DFT results

[PBE+D3(BJ)] Cu2ZnCl6 (C2/m): ρ_calc = 3.634 g cm⁻³, average nearest-neighbor distance ⟨d_NN⟩ = 2.314 Å, a = 5.961 Å, b = 10.88 Å, c-axis length = 5.936 Å, cell angle beta (conventional cell) = 105.9 °
[GGA-PBEsol] BaCaHf₂O₆ (No. 225): ρ_calc = 7.534 g cm⁻³, average nearest-neighbor distance ⟨d_NN⟩ = 2.226 Å, a = 8.222 Å, mean distance between the hafnium site and the 6 closest atoms = 2.055 Å